| crystal | case | functional | remark | forward reaction barrier [eV] |
|---|---|---|---|---|
| near-interface O vacancy in polar-face SiO2/4H-SiC interface model 3 | 0.6 Å into the amorphous SiO2 from interface 2, the C face, (000-1), of 4H-SiC against SiO2, total charge +1, reaction: among the atoms of Si-H-C, a step that breaks C-H and Si-H and forms C-Si and O-H | DFT-r2SCAN | one path at one site in one model; a more direct path may be much lower; the reactants have a lower arrangement; not checked against measurements | 0.65 |
| O dangling bond (backbond to one Si) near the SiO2/strained-Si0.5Ge0.5(001) interface, Si0.5Ge0.5 strained to Si | 5.3 Å into the amorphous SiO2 from interface 1, total charge 0, reaction: O-H + H′2 → O-H′ + HH′ | DFT-HSE06 | one path at one site in one model; the reactants have a lower arrangement; this method missed its lab check | 2.80 |
| a regular Si-Si bond near the interface of SiO2 on Si(001) (model 3) | 1.6 Å into the Si from interface 1, total charge 0, reaction: Si-Si + H2S → Si-SH + H-Si | RPBE | one path at one site in one model; an end point may not be fully relaxed; more than one step, with one saddle converged; not checked against measurements | 2.02 |